Computed values

compound & system & theory & remark & result \\
\hline
Mg at the Σ13 (510)[001] symmetric tilt grain boundary in bcc Mo & one solute atom per 0.76 nm² & r2SCAN & only its sign was checked against measurements & Rice-Wang change in the work of separation per solute atom (negative if embrittling) (solute at its most stable site on either fracture surface) -1.50 eV; change in the work of separation per area (solute at its most stable site on either fracture surface) -0.32 J/m² \\
interstitial N at the Σ3 (111)[1-10] symmetric tilt grain boundary in fluorite NiSi2 & one solute atom per 0.88 nm² & r2SCAN & not checked against measurements & Rice-Wang change in the work of separation per solute atom (negative if embrittling) (solute left where the cleavage finds it) 0.24 eV; change in the work of separation per area (solute left where the cleavage finds it) 0.04 J/m²; free-surface segregation energy from an interstitial site in bulk NiSi2 (negative if bound) (solute left where the cleavage finds it) -0.57 eV \\